Within MACE-MPA-0 (machine-learned potential), TaNb7C8 (No. 42) is found to have an arithmetic mean of the Voigt and Reuss shear moduli of 82.86 GPa, a VRH-averaged elastic modulus E of 229.4 GPa, a Poisson's ratio (Voigt–Reuss–Hill average) of 0.384, a longitudinal wave velocity of the polycrystalline aggregate of 7.339 km s⁻¹, a polycrystalline shear wave velocity of 3.182 km s⁻¹ and a θD^el of 470.5 K.